C-type Y₂O₃, N replacing O (NO), charge 0, spin 1/2, about C1 symmetry, nucleus: Y with 5 O at 2.22 to 2.33 Å and 1 N at 2.42 Å, 2.42 Å from the atom with the most spin / DFT-HSE06 (remark: the isotropic part lacks core polarization) / principal ⁸⁹Y hyperfine value (smallest in size): -20.2 MHz / principal ⁸⁹Y hyperfine value (middle in size): -20.3 MHz / principal ⁸⁹Y hyperfine value (largest in size): -43.2 MHz